DFT results

Within r2SCAN+rVV10, an isolated sheet of brucite-type H2NiO2 (3 layers) is found to have a cleavage energy E_cl of 0.72 J m⁻².
Within rev-vdW-DF2, a sheet of CoO8I2 (R-3) (1 layer) is found to have a cleavage energy E_cl of 0.23 J m⁻².